Task: estimate the optB88-vdW result for WMoSSe₃ (space group #10).
Answer: hole eff. mass (directional harmonic avg.) 0.976 m_e